Relaxed structures from a DFT study of the Mo vacancy on Si-terminated C11b MoSi2(112)

They can include metastable forms and reference structures, such as a clean host or a free molecule. Learned potentials proposed many of the starting structures, and made any amorphous part.

A slab (Mo31Si80), relaxed in r2SCAN with the first 48 atoms held:
111
Lattice="9.0347 -9.056 0 9.0347 9.056 0 0 0 24" pbc="T T F"
Si 7.899 -6.792 6.5
Si 3.382 -2.264 6.5
Si 7.899 -2.264 6.5
Si 12.416 -2.264 6.5
Si 3.382 2.264 6.5
Si 7.899 2.264 6.5
Si 12.416 2.264 6.5
Si 7.899 6.792 6.5
Si 6.745 -4.528 7.168
Si 11.262 -4.528 7.168
Si 2.228 0 7.168
Si 6.745 0 7.168
Si 11.262 0 7.168
Si 15.78 0 7.168
Si 6.745 4.528 7.168
Si 11.262 4.528 7.168
Mo 10.148 -6.792 7.814
Mo 5.631 -2.264 7.814
Mo 10.148 -2.264 7.814
Mo 14.665 -2.264 7.814
Mo 5.631 2.264 7.814
Mo 10.148 2.264 7.814
Mo 14.665 2.264 7.814
Mo 10.148 6.792 7.814
Si 4.516 -4.528 8.459
Si 9.034 -4.528 8.459
Si -0.001 0 8.459
Si 4.516 0 8.459
Si 9.034 0 8.459
Si 13.551 0 8.459
Si 4.516 4.528 8.459
Si 9.034 4.528 8.459
Si 7.88 -6.792 9.128
Si 3.362 -2.264 9.128
Si 7.88 -2.264 9.128
Si 12.397 -2.264 9.128
Si 3.362 2.264 9.128
Si 7.88 2.264 9.128
Si 12.397 2.264 9.128
Si 7.88 6.792 9.128
Mo 6.765 -4.528 9.773
Mo 11.283 -4.528 9.773
Mo 2.248 0 9.773
Mo 6.765 0 9.773
Mo 11.283 0 9.773
Mo 15.8 0 9.773
Mo 6.765 4.528 9.773
Mo 11.283 4.528 9.773
Si 10.149 -6.798 10.373
Si 5.633 -2.251 10.422
Si 10.149 -2.259 10.41
Si 14.659 -2.268 10.405
Si 5.638 2.26 10.416
Si 10.147 2.26 10.41
Si 14.658 2.265 10.394
Si 10.152 6.794 10.408
Si 9.015 -4.508 11.082
Si 13.524 -4.543 11.089
Si 4.485 0 11.097
Si 9.011 0.005 11.093
Si 13.546 -0.007 11.105
Si 18.063 -0.003 11.127
Si 9.011 4.52 11.091
Si 13.525 4.542 11.096
Mo 3.373 -2.27 11.722
Mo 7.89 -2.251 11.727
Mo 12.405 -2.271 11.747
Mo 3.37 2.268 11.713
Mo 7.889 2.256 11.733
Mo 12.413 2.266 11.728
Mo 7.885 6.775 11.722
Mo 7.9 -6.788 11.762
Si 11.261 -4.551 12.304
Si 6.737 -4.456 12.301
Si 6.728 0.01 12.318
Si 11.265 -0.01 12.312
Si 15.836 0.011 12.305
Si 6.734 4.522 12.318
Si 11.25 4.507 12.312
Si 2.268 -0.01 12.452
Si 10.144 -6.785 12.979
Si 14.627 2.242 13.084
Si 10.14 6.815 13.112
Si 5.625 -2.275 13.234
Si 10.155 -2.256 13.195
Si 14.656 -2.3 13.161
Si 5.645 2.26 13.175
Si 10.162 2.278 13.208
Mo 13.482 -4.551 13.636
Mo 8.986 -4.517 13.606
Mo 4.509 0.024 13.626
Mo 8.988 -0.011 13.639
Mo 13.532 0.001 13.639
Mo 8.969 4.521 13.635
Mo 13.496 4.522 13.642
Si 7.911 -2.33 14.311
Si 12.421 -2.2 14.326
Si 3.32 -2.072 14.348
Si 3.34 2.177 14.321
Si 7.914 2.201 14.306
Si 12.426 2.313 14.318
Si 7.932 6.784 14.306
Si 8.042 -7.05 14.388
Si 6.692 -4.973 14.655
Si 11.206 -4.309 14.733
Si 15.817 -0.192 14.707
Si 11.208 0.229 14.737
Si 11.19 4.884 14.72
Si 6.67 -0.275 14.759
Si 6.657 4.265 14.75
Si 10.151 -6.461 15.423

A slab (Mo31Si80), relaxed in r2SCAN with the first 48 atoms held:
111
Lattice="9.0347 -9.056 0 9.0347 9.056 0 0 0 24" pbc="T T F"
Si 7.899 -6.792 6.5
Si 3.382 -2.264 6.5
Si 7.899 -2.264 6.5
Si 12.416 -2.264 6.5
Si 3.382 2.264 6.5
Si 7.899 2.264 6.5
Si 12.416 2.264 6.5
Si 7.899 6.792 6.5
Si 6.745 -4.528 7.168
Si 11.262 -4.528 7.168
Si 2.228 0 7.168
Si 6.745 0 7.168
Si 11.262 0 7.168
Si 15.78 0 7.168
Si 6.745 4.528 7.168
Si 11.262 4.528 7.168
Mo 10.148 -6.792 7.814
Mo 5.631 -2.264 7.814
Mo 10.148 -2.264 7.814
Mo 14.665 -2.264 7.814
Mo 5.631 2.264 7.814
Mo 10.148 2.264 7.814
Mo 14.665 2.264 7.814
Mo 10.148 6.792 7.814
Si 4.516 -4.528 8.459
Si 9.034 -4.528 8.459
Si -0.001 0 8.459
Si 4.516 0 8.459
Si 9.034 0 8.459
Si 13.551 0 8.459
Si 4.516 4.528 8.459
Si 9.034 4.528 8.459
Si 7.88 -6.792 9.128
Si 3.362 -2.264 9.128
Si 7.88 -2.264 9.128
Si 12.397 -2.264 9.128
Si 3.362 2.264 9.128
Si 7.88 2.264 9.128
Si 12.397 2.264 9.128
Si 7.88 6.792 9.128
Mo 6.765 -4.528 9.773
Mo 11.283 -4.528 9.773
Mo 2.248 0 9.773
Mo 6.765 0 9.773
Mo 11.283 0 9.773
Mo 15.8 0 9.773
Mo 6.765 4.528 9.773
Mo 11.283 4.528 9.773
Si 10.148 -6.8 10.411
Si 5.624 -2.269 10.405
Si 10.153 -2.263 10.409
Si 14.667 -2.259 10.423
Si 5.62 2.261 10.395
Si 10.145 2.258 10.373
Si 14.673 2.254 10.418
Si 10.149 6.793 10.412
Si 9.013 -4.536 11.091
Si 13.525 -4.514 11.092
Si 4.515 -0.004 11.106
Si 9.033 -0.01 11.131
Si 13.519 0 11.097
Si 18.044 0.001 11.094
Si 9.011 4.546 11.085
Si 13.524 4.516 11.091
Mo 7.892 -6.797 11.734
Mo 3.368 -2.271 11.747
Mo 7.887 -2.281 11.712
Mo 12.408 -2.27 11.731
Mo 3.374 2.267 11.73
Mo 7.895 2.281 11.746
Mo 12.402 2.267 11.716
Mo 7.888 6.805 11.73
Si 6.738 -4.557 12.303
Si 11.253 -4.548 12.307
Si 2.23 -0.009 12.309
Si 6.809 -0.003 12.309
Si 15.762 -0.014 12.319
Si 6.737 4.543 12.313
Si 11.259 4.509 12.304
Si 11.3 -0.005 12.448
Si 10.145 2.253 12.982
Si 5.643 -2.261 13.146
Si 10.113 -2.23 13.131
Si 5.599 2.29 13.104
Si 10.16 -6.77 13.209
Si 14.662 -2.248 13.223
Si 14.687 2.284 13.182
Si 10.153 6.804 13.207
Mo 8.966 -4.525 13.639
Mo 13.496 -4.526 13.639
Mo 4.492 0.007 13.634
Mo 13.543 0.017 13.627
Mo 18.023 -0.003 13.641
Mo 8.973 4.541 13.623
Mo 13.496 4.516 13.641
Si 7.919 -6.734 14.312
Si 3.403 -2.195 14.326
Si 7.971 -2.085 14.307
Si 12.404 2.206 14.327
Si 3.409 2.325 14.318
Si 7.892 6.851 14.299
Si 12.36 -2.066 14.351
Si 8.047 2.159 14.356
Si 6.674 -4.265 14.716
Si 11.188 -4.138 14.706
Si 6.78 0.069 14.695
Si 2.178 0.25 14.727
Si 6.68 4.718 14.737
Si 11.213 4.741 14.734
Si 15.707 0.276 14.762
Si 10.167 2.58 15.417

A slab (Mo31Si80), relaxed in r2SCAN with the first 48 atoms held:
111
Lattice="9.0347 -9.056 0 9.0347 9.056 0 0 0 24" pbc="T T F"
Si 7.899 -6.792 6.5
Si 3.382 -2.264 6.5
Si 7.899 -2.264 6.5
Si 12.416 -2.264 6.5
Si 3.382 2.264 6.5
Si 7.899 2.264 6.5
Si 12.416 2.264 6.5
Si 7.899 6.792 6.5
Si 6.745 -4.528 7.168
Si 11.262 -4.528 7.168
Si 2.228 0 7.168
Si 6.745 0 7.168
Si 11.262 0 7.168
Si 15.78 0 7.168
Si 6.745 4.528 7.168
Si 11.262 4.528 7.168
Mo 10.148 -6.792 7.814
Mo 5.631 -2.264 7.814
Mo 10.148 -2.264 7.814
Mo 14.665 -2.264 7.814
Mo 5.631 2.264 7.814
Mo 10.148 2.264 7.814
Mo 14.665 2.264 7.814
Mo 10.148 6.792 7.814
Si 4.516 -4.528 8.459
Si 9.034 -4.528 8.459
Si -0.001 0 8.459
Si 4.516 0 8.459
Si 9.034 0 8.459
Si 13.551 0 8.459
Si 4.516 4.528 8.459
Si 9.034 4.528 8.459
Si 7.88 -6.792 9.128
Si 3.362 -2.264 9.128
Si 7.88 -2.264 9.128
Si 12.397 -2.264 9.128
Si 3.362 2.264 9.128
Si 7.88 2.264 9.128
Si 12.397 2.264 9.128
Si 7.88 6.792 9.128
Mo 6.765 -4.528 9.773
Mo 11.283 -4.528 9.773
Mo 2.248 0 9.773
Mo 6.765 0 9.773
Mo 11.283 0 9.773
Mo 15.8 0 9.773
Mo 6.765 4.528 9.773
Mo 11.283 4.528 9.773
Si 10.15 -6.785 10.41
Si 5.639 -2.261 10.412
Si 10.148 -2.267 10.409
Si 14.658 -2.262 10.403
Si 10.16 2.248 10.401
Si 5.63 2.258 10.414
Si 14.668 2.271 10.411
Si 10.155 6.788 10.383
Si 8.993 4.518 10.944
Si 9.008 -9.027 11.072
Si 9.008 -4.522 11.094
Si 13.497 -4.528 11.065
Si 4.496 -0.006 11.099
Si 9.012 -0.015 11.091
Si 13.527 0.009 11.092
Si 13.539 4.528 11.087
Mo 7.879 -6.774 11.729
Mo 3.349 -2.269 11.738
Mo 7.88 -2.268 11.734
Mo 12.413 -2.249 11.722
Mo 3.373 2.262 11.741
Mo 7.914 2.279 11.721
Mo 12.392 2.261 11.718
Mo 7.924 6.746 11.818
Si 6.728 -4.516 12.323
Si 11.277 -4.524 12.338
Si 2.245 0.017 12.303
Si 11.264 -0.028 12.321
Si 15.77 0 12.328
Si 6.738 0.053 12.341
Si 6.633 4.513 12.329
Si 11.339 4.508 12.414
Si 10.18 6.932 13.025
Si 10.148 -6.758 13.16
Si 5.645 -2.261 13.151
Si 10.165 -2.26 13.188
Si 14.672 -2.296 13.2
Si 10.226 2.107 13.166
Si 14.655 2.266 13.182
Si 5.671 2.314 13.282
Si 8.944 4.342 13.377
Mo 8.994 -9.015 13.58
Mo 4.511 -4.51 13.634
Mo 8.982 -4.536 13.643
Mo 13.437 -4.5 13.578
Mo 4.46 -0.008 13.64
Mo 8.983 -0.017 13.638
Mo 13.493 0.014 13.641
Si 7.893 -6.803 14.302
Si 7.935 -2.335 14.306
Si 12.418 -2.233 14.308
Si 3.4 2.355 14.313
Si 3.369 -2.332 14.351
Si 7.893 2.24 14.357
Si 12.353 2.389 14.354
Si 7.916 6.964 14.553
Si 2.174 0.33 14.742
Si 6.671 -4.682 14.778
Si 11.198 -4.304 14.802
Si 6.635 -0.391 14.777
Si 11.215 0.025 14.803
Si 15.712 0.073 14.779
Si 10.147 7.284 15.466

A slab (Mo31Si80), relaxed in r2SCAN with the first 48 atoms held:
111
Lattice="9.0347 -9.056 0 9.0347 9.056 0 0 0 24" pbc="T T F"
Si 7.899 -6.792 6.5
Si 3.382 -2.264 6.5
Si 7.899 -2.264 6.5
Si 12.416 -2.264 6.5
Si 3.382 2.264 6.5
Si 7.899 2.264 6.5
Si 12.416 2.264 6.5
Si 7.899 6.792 6.5
Si 6.745 -4.528 7.168
Si 11.262 -4.528 7.168
Si 2.228 0 7.168
Si 6.745 0 7.168
Si 11.262 0 7.168
Si 15.78 0 7.168
Si 6.745 4.528 7.168
Si 11.262 4.528 7.168
Mo 10.148 -6.792 7.814
Mo 5.631 -2.264 7.814
Mo 10.148 -2.264 7.814
Mo 14.665 -2.264 7.814
Mo 5.631 2.264 7.814
Mo 10.148 2.264 7.814
Mo 14.665 2.264 7.814
Mo 10.148 6.792 7.814
Si 4.516 -4.528 8.459
Si 9.034 -4.528 8.459
Si -0.001 0 8.459
Si 4.516 0 8.459
Si 9.034 0 8.459
Si 13.551 0 8.459
Si 4.516 4.528 8.459
Si 9.034 4.528 8.459
Si 7.88 -6.792 9.128
Si 3.362 -2.264 9.128
Si 7.88 -2.264 9.128
Si 12.397 -2.264 9.128
Si 3.362 2.264 9.128
Si 7.88 2.264 9.128
Si 12.397 2.264 9.128
Si 7.88 6.792 9.128
Mo 6.765 -4.528 9.773
Mo 11.283 -4.528 9.773
Mo 2.248 0 9.773
Mo 6.765 0 9.773
Mo 11.283 0 9.773
Mo 15.8 0 9.773
Mo 6.765 4.528 9.773
Mo 11.283 4.528 9.773
Si 10.147 -6.792 10.393
Si 5.636 -2.272 10.405
Si 10.136 -2.267 10.387
Si 14.657 -2.266 10.382
Si 5.621 2.251 10.396
Si 10.155 2.255 10.411
Si 14.668 2.267 10.401
Si 10.149 6.788 10.409
Si 9.034 -4.522 11.103
Si 13.515 -4.531 11.102
Si 4.505 -0.007 11.091
Si 9.009 -0.002 11.079
Si 13.531 0.025 11.079
Si 18.04 -0.009 11.104
Si 9.022 4.522 11.093
Si 13.535 4.525 11.088
Mo 7.893 -6.787 11.739
Mo 3.374 -2.273 11.731
Mo 7.896 -2.258 11.729
Mo 12.398 -2.23 11.698
Mo 3.371 2.255 11.72
Mo 7.887 2.26 11.739
Mo 12.411 2.27 11.734
Mo 7.856 6.768 11.828
Si 6.755 -4.53 12.316
Si 11.342 -4.523 12.337
Si 2.236 -0.043 12.291
Si 6.745 -0.016 12.317
Si 11.25 0.011 12.323
Si 6.761 4.413 12.26
Si 11.268 4.511 12.326
Si 15.789 -0.011 12.352
Si 14.529 -2.157 13.007
Si 10.145 -6.717 13.058
Si 10.132 -2.22 13.13
Si 5.651 -2.244 13.194
Si 5.626 2.233 13.182
Si 10.159 2.283 13.186
Si 14.675 2.299 13.162
Si 10.25 6.813 13.165
Mo 9.019 -8.993 13.647
Mo 9.004 -4.506 13.64
Mo 4.475 -0.014 13.627
Mo 8.981 0.011 13.622
Mo 13.479 0.022 13.641
Mo 9.028 4.532 13.63
Mo 13.518 4.529 13.637
Si 7.966 -6.689 14.326
Si 3.43 -2.209 14.348
Si 7.912 -2.184 14.315
Si 12.328 -2.172 14.287
Si 12.432 2.341 14.311
Si 3.577 2.641 14.308
Si 7.913 2.344 14.357
Si 6.605 5.341 14.398
Si 8.289 6.931 14.488
Si 2.221 0.597 14.615
Si 11.277 -4.308 14.74
Si 6.69 -4.233 14.751
Si 6.691 0.246 14.763
Si 11.167 0.311 14.78
Si 15.666 0.448 14.769
Si 11.205 4.808 14.775

A slab (Mo31Si80), relaxed in r2SCAN with the first 48 atoms held:
111
Lattice="9.0347 -9.056 0 9.0347 9.056 0 0 0 24" pbc="T T F"
Si 7.899 -6.792 6.5
Si 3.382 -2.264 6.5
Si 7.899 -2.264 6.5
Si 12.416 -2.264 6.5
Si 3.382 2.264 6.5
Si 7.899 2.264 6.5
Si 12.416 2.264 6.5
Si 7.899 6.792 6.5
Si 6.745 -4.528 7.168
Si 11.262 -4.528 7.168
Si 2.228 0 7.168
Si 6.745 0 7.168
Si 11.262 0 7.168
Si 15.78 0 7.168
Si 6.745 4.528 7.168
Si 11.262 4.528 7.168
Mo 10.148 -6.792 7.814
Mo 5.631 -2.264 7.814
Mo 10.148 -2.264 7.814
Mo 14.665 -2.264 7.814
Mo 5.631 2.264 7.814
Mo 10.148 2.264 7.814
Mo 14.665 2.264 7.814
Mo 10.148 6.792 7.814
Si 4.516 -4.528 8.459
Si 9.034 -4.528 8.459
Si -0.001 0 8.459
Si 4.516 0 8.459
Si 9.034 0 8.459
Si 13.551 0 8.459
Si 4.516 4.528 8.459
Si 9.034 4.528 8.459
Si 7.88 -6.792 9.128
Si 3.362 -2.264 9.128
Si 7.88 -2.264 9.128
Si 12.397 -2.264 9.128
Si 3.362 2.264 9.128
Si 7.88 2.264 9.128
Si 12.397 2.264 9.128
Si 7.88 6.792 9.128
Mo 6.765 -4.528 9.773
Mo 11.283 -4.528 9.773
Mo 2.248 0 9.773
Mo 6.765 0 9.773
Mo 11.283 0 9.773
Mo 15.8 0 9.773
Mo 6.765 4.528 9.773
Mo 11.283 4.528 9.773
Si 10.144 -6.791 10.396
Si 5.636 -2.27 10.415
Si 10.151 -2.269 10.409
Si 14.663 -2.264 10.401
Si 5.639 2.258 10.41
Si 10.15 2.254 10.41
Si 14.659 2.261 10.4
Si 10.146 6.79 10.402
Si 9.015 -4.52 11.088
Si 13.524 -4.53 11.092
Si 4.504 -0.001 11.082
Si 9.015 -0.006 11.095
Si 13.546 -0.002 11.109
Si 18.036 0 11.09
Si 9.016 4.517 11.094
Si 13.524 4.534 11.085
Mo 7.891 -6.769 11.706
Mo 3.361 -2.256 11.737
Mo 7.891 -2.266 11.739
Mo 12.41 -2.269 11.74
Mo 3.374 2.261 11.717
Mo 7.892 2.255 11.739
Mo 12.411 2.269 11.735
Mo 7.895 6.787 11.726
Si 11.253 -4.569 12.332
Si 6.739 -4.533 12.322
Si 2.279 0.003 12.327
Si 6.744 -0.02 12.324
Si 11.269 -0.011 12.318
Si 15.847 0.003 12.314
Si 6.742 4.488 12.299
Si 11.258 4.52 12.317
Si 10.123 -6.814 13.094
Si 14.679 -2.234 13.113
Si 14.652 2.299 13.141
Si 10.12 6.773 13.147
Si 5.637 -2.254 13.196
Si 10.158 -2.25 13.173
Si 5.671 2.283 13.197
Si 10.162 2.28 13.193
Mo 8.971 -4.546 13.645
Mo 13.494 -4.525 13.643
Mo 4.476 -0.004 13.614
Mo 8.992 -0.004 13.643
Mo 13.524 0.005 13.645
Mo 8.974 4.527 13.642
Mo 13.494 4.533 13.628
Si 7.859 -6.772 14.286
Si 3.344 -2.169 14.329
Si 7.922 -2.209 14.315
Si 12.463 -2.182 14.325
Si 3.458 2.28 14.287
Si 7.932 2.319 14.335
Si 12.428 2.329 14.32
Si 8.011 7.015 14.344
Si 15.837 0.133 14.707
Si 1.962 0.349 14.719
Si 11.206 0.27 14.749
Si 6.673 4.949 14.676
Si 6.66 -4.242 14.769
Si 11.158 -4.139 14.758
Si 6.652 0.297 14.765
Si 11.203 4.749 14.757

A slab (Mo31Si80), relaxed in r2SCAN with the first 48 atoms held:
111
Lattice="9.0347 -9.056 0 9.0347 9.056 0 0 0 24" pbc="T T F"
Si 7.899 -6.792 6.5
Si 3.382 -2.264 6.5
Si 7.899 -2.264 6.5
Si 12.416 -2.264 6.5
Si 3.382 2.264 6.5
Si 7.899 2.264 6.5
Si 12.416 2.264 6.5
Si 7.899 6.792 6.5
Si 6.745 -4.528 7.168
Si 11.262 -4.528 7.168
Si 2.228 0 7.168
Si 6.745 0 7.168
Si 11.262 0 7.168
Si 15.78 0 7.168
Si 6.745 4.528 7.168
Si 11.262 4.528 7.168
Mo 10.148 -6.792 7.814
Mo 5.631 -2.264 7.814
Mo 10.148 -2.264 7.814
Mo 14.665 -2.264 7.814
Mo 5.631 2.264 7.814
Mo 10.148 2.264 7.814
Mo 14.665 2.264 7.814
Mo 10.148 6.792 7.814
Si 4.516 -4.528 8.459
Si 9.034 -4.528 8.459
Si -0.001 0 8.459
Si 4.516 0 8.459
Si 9.034 0 8.459
Si 13.551 0 8.459
Si 4.516 4.528 8.459
Si 9.034 4.528 8.459
Si 7.88 -6.792 9.128
Si 3.362 -2.264 9.128
Si 7.88 -2.264 9.128
Si 12.397 -2.264 9.128
Si 3.362 2.264 9.128
Si 7.88 2.264 9.128
Si 12.397 2.264 9.128
Si 7.88 6.792 9.128
Mo 6.765 -4.528 9.773
Mo 11.283 -4.528 9.773
Mo 2.248 0 9.773
Mo 6.765 0 9.773
Mo 11.283 0 9.773
Mo 15.8 0 9.773
Mo 6.765 4.528 9.773
Mo 11.283 4.528 9.773
Si 10.153 -6.786 10.404
Si 5.638 -2.269 10.41
Si 10.136 -2.262 10.395
Si 14.671 -2.26 10.379
Si 5.643 2.254 10.422
Si 10.152 2.262 10.412
Si 14.663 2.266 10.392
Si 10.146 6.788 10.428
Si 9.017 -4.51 11.089
Si 13.524 -4.548 11.091
Si 4.509 -0.002 11.085
Si 9.017 -0.007 11.091
Si 13.53 0.005 11.092
Si 18.027 0 11.075
Si 9.022 4.526 11.098
Si 13.523 4.527 11.094
Mo 7.893 -6.779 11.699
Mo 3.371 -2.273 11.723
Mo 7.883 -2.259 11.732
Mo 12.394 -2.268 11.717
Mo 7.898 2.249 11.726
Mo 3.365 2.252 11.73
Mo 12.419 2.257 11.744
Mo 7.885 6.824 11.802
Si 6.74 -4.531 12.315
Si 11.262 -4.526 12.326
Si 2.287 -0.015 12.288
Si 6.74 -0.005 12.321
Si 11.267 -0.002 12.328
Si 15.808 0.115 12.282
Si 6.755 4.432 12.323
Si 11.266 4.539 12.333
Si 14.52 -2.297 12.966
Si 14.68 2.269 13.148
Si 10.129 -6.815 13.162
Si 5.66 -2.261 13.19
Si 10.152 -2.274 13.204
Si 10.165 2.244 13.179
Si 10.125 6.754 13.155
Si 5.666 2.295 13.279
Mo 8.97 -4.538 13.635
Mo 13.505 -4.507 13.629
Mo 4.461 -0.008 13.619
Mo 8.994 -0.006 13.632
Mo 9.018 4.464 13.628
Mo 13.554 -0.002 13.651
Mo 13.499 4.52 13.65
Si 7.917 -6.784 14.272
Si 12.37 -2.298 14.324
Si 3.402 -2.247 14.272
Si 7.907 -2.204 14.32
Si 16.156 -1.2 14.284
Si 3.382 2.204 14.318
Si 12.419 2.203 14.316
Si 7.943 2.303 14.338
Si 1.886 -0.152 14.621
Si 6.826 5.362 14.556
Si 11.207 -4.69 14.762
Si 6.689 -4.285 14.757
Si 11.211 -0.105 14.771
Si 6.649 0.298 14.756
Si 11.177 4.276 14.774
Si 15.38 0.759 15.408

A slab (Mo31Si80), relaxed in r2SCAN with the first 48 atoms held:
111
Lattice="9.0347 -9.056 0 9.0347 9.056 0 0 0 24" pbc="T T F"
Si 7.899 -6.792 6.5
Si 3.382 -2.264 6.5
Si 7.899 -2.264 6.5
Si 12.416 -2.264 6.5
Si 3.382 2.264 6.5
Si 7.899 2.264 6.5
Si 12.416 2.264 6.5
Si 7.899 6.792 6.5
Si 6.745 -4.528 7.168
Si 11.262 -4.528 7.168
Si 2.228 0 7.168
Si 6.745 0 7.168
Si 11.262 0 7.168
Si 15.78 0 7.168
Si 6.745 4.528 7.168
Si 11.262 4.528 7.168
Mo 10.148 -6.792 7.814
Mo 5.631 -2.264 7.814
Mo 10.148 -2.264 7.814
Mo 14.665 -2.264 7.814
Mo 5.631 2.264 7.814
Mo 10.148 2.264 7.814
Mo 14.665 2.264 7.814
Mo 10.148 6.792 7.814
Si 4.516 -4.528 8.459
Si 9.034 -4.528 8.459
Si -0.001 0 8.459
Si 4.516 0 8.459
Si 9.034 0 8.459
Si 13.551 0 8.459
Si 4.516 4.528 8.459
Si 9.034 4.528 8.459
Si 7.88 -6.792 9.128
Si 3.362 -2.264 9.128
Si 7.88 -2.264 9.128
Si 12.397 -2.264 9.128
Si 3.362 2.264 9.128
Si 7.88 2.264 9.128
Si 12.397 2.264 9.128
Si 7.88 6.792 9.128
Mo 6.765 -4.528 9.773
Mo 11.283 -4.528 9.773
Mo 2.248 0 9.773
Mo 6.765 0 9.773
Mo 11.283 0 9.773
Mo 15.8 0 9.773
Mo 6.765 4.528 9.773
Mo 11.283 4.528 9.773
Si 10.16 -6.79 10.413
Si 5.635 -2.261 10.405
Si 10.135 -2.267 10.399
Si 14.659 -2.285 10.41
Si 5.636 2.27 10.404
Si 10.131 2.269 10.39
Si 14.656 2.283 10.362
Si 10.157 6.79 10.422
Si 13.415 -0.003 11.046
Si 18.057 0.006 10.956
Si 8.998 -4.544 11.113
Si 13.532 -4.535 11.106
Si 4.527 -0.002 11.079
Si 9.021 -0.002 11.108
Si 8.994 4.547 11.108
Si 13.533 4.544 11.098
Mo 3.368 -2.269 11.728
Mo 12.399 -2.272 11.715
Mo 3.376 2.272 11.72
Mo 7.886 2.27 11.745
Mo 7.896 -6.842 11.773
Mo 7.883 -2.284 11.758
Mo 12.411 2.265 11.759
Mo 7.888 6.854 11.792
Si 15.572 -0.036 12.081
Si 6.734 -4.555 12.35
Si 11.263 -4.547 12.312
Si 6.742 0.013 12.334
Si 11.248 4.568 12.312
Si 2.384 -0.008 12.394
Si 11.314 -0.006 12.396
Si 6.721 4.61 12.36
Si 14.636 2.202 12.983
Si 10.142 -2.272 13.125
Si 10.11 2.247 13.08
Si 10.278 -6.711 13.16
Si 5.63 -2.303 13.172
Si 14.591 -2.185 13.207
Si 5.632 2.276 13.193
Si 10.292 6.696 13.3
Si 0.193 -0.072 13.386
Mo 4.552 -0.004 13.628
Mo 13.511 4.505 13.639
Mo 8.964 -4.554 13.69
Mo 13.481 -4.491 13.664
Mo 9.022 -0.008 13.653
Mo 8.958 4.536 13.651
Si 7.927 -2.313 14.344
Si 12.421 -2.062 14.294
Mo 16.054 0.114 14.269
Si 7.937 2.186 14.325
Si 3.449 -2.198 14.376
Si 12.464 1.986 14.414
Si 3.393 2.151 14.351
Si 8.216 -6.808 14.474
Si 8.113 6.834 14.465
Si 11.2 -4.193 14.731
Si 11.179 4.041 14.68
Si 6.644 -4.691 14.832
Si 6.7 -0.287 14.776
Si 6.655 4.163 14.775
Si 11.203 -0.047 14.905
Si 14.721 2.137 15.417

A slab (Mo31Si80), relaxed in r2SCAN with the first 48 atoms held:
111
Lattice="9.0347 -9.056 0 9.0347 9.056 0 0 0 24" pbc="T T F"
Si 7.899 -6.792 6.5
Si 3.382 -2.264 6.5
Si 7.899 -2.264 6.5
Si 12.416 -2.264 6.5
Si 3.382 2.264 6.5
Si 7.899 2.264 6.5
Si 12.416 2.264 6.5
Si 7.899 6.792 6.5
Si 6.745 -4.528 7.168
Si 11.262 -4.528 7.168
Si 2.228 0 7.168
Si 6.745 0 7.168
Si 11.262 0 7.168
Si 15.78 0 7.168
Si 6.745 4.528 7.168
Si 11.262 4.528 7.168
Mo 10.148 -6.792 7.814
Mo 5.631 -2.264 7.814
Mo 10.148 -2.264 7.814
Mo 14.665 -2.264 7.814
Mo 5.631 2.264 7.814
Mo 10.148 2.264 7.814
Mo 14.665 2.264 7.814
Mo 10.148 6.792 7.814
Si 4.516 -4.528 8.459
Si 9.034 -4.528 8.459
Si -0.001 0 8.459
Si 4.516 0 8.459
Si 9.034 0 8.459
Si 13.551 0 8.459
Si 4.516 4.528 8.459
Si 9.034 4.528 8.459
Si 7.88 -6.792 9.128
Si 3.362 -2.264 9.128
Si 7.88 -2.264 9.128
Si 12.397 -2.264 9.128
Si 3.362 2.264 9.128
Si 7.88 2.264 9.128
Si 12.397 2.264 9.128
Si 7.88 6.792 9.128
Mo 6.765 -4.528 9.773
Mo 11.283 -4.528 9.773
Mo 2.248 0 9.773
Mo 6.765 0 9.773
Mo 11.283 0 9.773
Mo 15.8 0 9.773
Mo 6.765 4.528 9.773
Mo 11.283 4.528 9.773
Si 10.132 -6.777 10.394
Si 5.626 -2.274 10.387
Si 10.146 -2.253 10.399
Si 14.672 -2.266 10.401
Si 5.62 2.258 10.41
Si 10.157 2.264 10.413
Si 14.671 2.273 10.411
Si 10.151 6.772 10.405
Si 8.975 -4.505 11.041
Si 18.037 0.029 10.97
Si 4.521 -4.531 11.096
Si 13.527 -4.545 11.092
Si 4.499 -0.009 11.085
Si 9.012 0.018 11.085
Si 13.546 0.001 11.095
Si 9.011 4.506 11.1
Mo 7.894 -6.719 11.688
Mo 3.37 -2.285 11.73
Mo 12.417 -2.261 11.74
Mo 7.881 -2.237 11.71
Mo 7.868 2.264 11.75
Mo 12.434 2.265 11.742
Mo 7.888 6.766 11.747
Mo 3.312 2.231 11.752
Si 11.32 -4.534 12.251
Si 6.726 -0.009 12.324
Si 11.294 0.024 12.323
Si 6.719 4.531 12.341
Si 11.279 4.496 12.306
Si 6.801 -4.499 12.397
Si 2.312 -0.066 12.364
Si 15.786 -0.044 12.355
Si 5.612 -2.284 13.07
Si 10.109 -2.256 13.098
Si 14.656 -2.285 13.119
Si 5.622 2.249 13.13
Si 9.916 -7.224 13.189
Si 10.172 2.249 13.2
Si 14.712 2.319 13.188
Si 10.315 6.599 13.33
Si 9.042 8.537 13.396
Mo 4.515 -0.027 13.649
Mo 8.972 0.005 13.631
Mo 13.513 4.531 13.639
Mo 13.421 -4.56 13.66
Mo 13.557 -0.015 13.651
Mo 8.962 4.485 13.656
Si 8.323 -5.59 14.128
Si 12.42 -2.295 14.347
Si 7.892 -2.19 14.292
Si 3.457 2.154 14.341
Si 7.912 2.228 14.336
Si 12.436 2.21 14.325
Si 10.443 -4.288 14.361
Si 3.422 -2.239 14.398
Mo 16.571 1.088 14.369
Si 7.796 6.565 14.404
Si 11.208 -0.199 14.742
Si 6.688 0.097 14.777
Si 6.573 4.203 14.797
Si 11.221 4.379 14.772
Si 6.576 -4.131 14.952
Si 15.258 -0.864 15.259
